Task: estimate the r²SCAN result for Nb_Si in Si-I (defect charge +1, Nb relaxes away from the ideal site).
Answer: Nb off-centering distance d_off 0.87 angstrom

Task: estimate the r²SCAN result for Nb_C in 4H-SiC (4H structure, niobium relaxes away from the quasi-cubic carbon site, net charge +2, 1 electron unpaired).
Answer: Nb off-centering distance d_off 0.96 angstrom

Task: estimate the r²SCAN result for Nb on In's site in zinc-blende InP (F-43m) (charge +2).
Answer: Nb off-centering distance d_off 0.00 angstrom

Q: What does r²SCAN give for Nb_Si in zinc blende GeSi (ordered model, q = -1, spin moment 2 μB)?
A: The Nb off-centering distance d_off is 0.01 angstrom.